First-principles data

A neutral vacant silicon site (Va_Si) in orthorhombic tridymite (silicon(IV) oxide) (#20) (supercell of 36 atoms, under oxygen-rich conditions) was studied in r2SCAN+rVV10 (remark: doubtful: it includes the strain energy of another functional's geometry), where its ΔE_f equals 7.98 eV.